With r2SCAN ΔSCF on r2SCAN+rVV10 geometries, we obtain for a surface Ru atom (bonded to 9 Ru, and to O of the adsorbate; level with the adsorbate-free surface's top heavy atom; one of 2 alike) beside intact adsorbed acetone on clean Ru(0001) surface (adsorption density 0.99 nm⁻²) a core-level Ru 3d5/2 binding energy (from the Fermi level, calibrated to one measured line) of 279.72 eV, a core-level Ru 3d5/2 binding-energy shift (relative to the substrate's own line) of -0.28 eV, an initial-state part of the Ru 3d5/2 shift (relative to the substrate's own line) of -0.17 eV and a final-state (screening) part of the Ru 3d5/2 shift (relative to the substrate's own line) of -0.11 eV.